Simulation summary

Within r2SCAN, MgCdHf2Ti2O10 (Cm) (remark: doubtful) is found to have a hole mass (harmonic mean over directions) of 5.112 m_e.
Within r2SCAN, CoRh7Al8 (Fd-3m) (far pair) is found to have a density of states within about 0.4 eV of the Fermi level of 0.321 states/eV per atom and an interaction energy of the pair (negative for attraction) of 0.016 eV.
Within SevenNet-l3i5+D3(BJ) (machine-learned potential), a neutral Si vacancy in tetragonal GeSiO₄ (P4̄2₁m) (24-atom cell, from the pure elements) is found to have a formation energy of 14.8 eV.
Within r2SCAN, the (1 0 0) face of tetragonal V₇Cr (I4/mmm) (4.2 Å film) is found to have a surface energy of 2.8 J/m².
The (0 0 1) face of monoclinic NbCrTe₅ (P2₁/m) (20.1 Å film) was studied in PBEsol+DMFT, where its computed band gap equals 0.0 eV.
orthorhombic Mg₅ZnGa₆ (Immm) was studied in r2SCAN, where its volume equals 18 Å³ per atom.
Within PET-OMat-S (machine-learned potential), monoclinic CrRu₅ (Cm) is found to have a lowest optical phonon at the zone centre (negative if imaginary) of 121.8 cm⁻¹.
Within PBEsol, the (0001) face of hexagonal NbIr₃ (P6₃/mmc) (8.9 Å film) is found to have a work function of 5.4 eV.
Within HSE06, a Be atom occupying a Pt lattice site in MoPt2-type WPt₂ (1 in 18) is found to have a density of states within about 0.4 eV of the Fermi level of 0.400 states/eV per atom.
The (112̄0) face of rhombohedral CaZnAsH (R3̄m) (8.2 Å film) was studied in r2SCAN, where its computed band gap equals 1.6 eV.
Within PBEsol, a Be atom occupying a Si lattice site (site 2 of 2) in orthorhombic SiO₂ (P2₁2₁2₁) (6.25% Be) is found to have a net spin moment of the cell of 2 μB and a largest spin moment on one atom of 0.360 μB.
Within r2SCAN+D3(BJ), the (112̄0) face of hexagonal Nb₄AlC₂As (P6̄m2) (6.4 Å film) is found to have a surface energy of 2.8 J/m².
Within HLE17, a sheet of rhombohedral SrMgBiI (R3̄m) (2 layers) is found to have a computed band gap of 1.7 eV.
Within MS-PBEl, the (112̄0) face of trigonal Zr₂TaC₂N (P3m1) (4.8 Å film) is found to have a work function of 3.2 eV.
Within r2SCAN, neutral antisite Cu on the Pt sublattice (next to 4 Hf and 8 Pt) in tetragonal HfPt₆Cu (P4/mmm) (32-atom cell) is found to have a density of states within about 0.4 eV of the Fermi level of 0.720 states/eV per atom.
monoclinic Na₂LaBiTe₄ (P2/m) was studied in GAM, where its computed widest gap near the Fermi level equals 1.252 eV and its computed gap between filled and empty levels equals 1.252 eV.
Within rev-vdW-DF2, monoclinic HfTaTeSSe₂ (C2/m) is found to have a density of states within about 0.4 eV of the Fermi level of 0.408 states/eV per atom and an energy of mixing from HfTaS2Se2 and HfTaTe2Se2 in the P2/m structure of 10.05 meV/atom.
The (1 0 0) face of orthorhombic Sr₂InAs₂ (Cmc2₁) (6.5 Å film) was studied in optB88-vdW (remark: doubtful: it includes the strain energy of another functional's geometry), where its surface energy equals 0.7 J/m².
Within PBEsol, trigonal BaIrSbO₆ (P312) is found to have a net magnetic moment of 0.2 μB per atom.
The (0 0 1) face of monoclinic Pt₂Ag (P2₁/m) (8.3 Å film) was studied in LDA (remark: doubtful: it includes the strain energy of another functional's geometry), where its surface energy equals 1.9 J/m².
Within HSE12s, rhombohedral LaAlO₃ is found to have a computed widest gap near the Fermi level of 5.552 eV and a computed gap between filled and empty levels of 5.552 eV. As measured, it has a band gap of 5.6 eV (perovskite).
Within WC, the (1 0 0) face of orthorhombic Sr₃AsBi (Pmmn) (9.6 Å film) is found to have a computed smallest direct gap of 0.480 eV.
Bi4SeS2 (R-3m) was studied in rev-vdW-DF2, where its density of states within about 0.4 eV of the Fermi level equals 0.210 states/eV per atom.
Within PBEsol, Ti4SnN2O (Amm2) is found to have a volume of 12 Å³ per atom.
Within rVV10, rhombohedral B₃N₂As (R32) is found to have an elastic constant C33 of 29.89 GPa, an elastic constant C44 of 1.36 GPa and a Poisson's ratio (Hill average) of 0.243.
rhombohedral Ni₃Au₂In₂ (R3̄m) was studied in HSEsol, where its computed band gap equals 0.0 eV.
Within MACE-MPA-0 (machine-learned potential), a neutral Al vacancy (site 1 of 2) in monoclinic Al₂TaNbO₈ (Cm) (36-atom cell, from the pure elements) is found to have a formation energy of 11.5 eV.
Within r2SCAN+D3(BJ), a neutral P vacancy (site 5 of 5) in rhombohedral In₆AlP₅Sb₂ (R3m) (42-atom cell) (remark: doubtful) is found to have a net spin moment of the cell of 0.375 μB and a largest spin moment on one atom of 0.031 μB.
BaMgBi2O5 (Immm) was studied in optPBE-vdW, where its formation energy equals -2.0 eV per atom.
Within HSE06, an As atom occupying a S lattice site (site 1 of 2) in orthorhombic UScS₃ (Cmcm) (5.56% As) is found to have a net spin moment of the cell of 16.28 μB and a largest spin moment on one atom of 2.365 μB.
Within r2SCAN, tetragonal AgGaSe₂ (P4̄m2) is found to have a lattice constant a of 3.953 Å and a lattice constant c of 6.347 Å.
Within LDA, a S atom occupying an O lattice site (site 5 of 7) in triclinic BaV₂P₄O₁₄ (P1̄) (1 in 28) is found to have a net spin moment of the cell of 8 μB and a largest spin moment on one atom of 1.893 μB.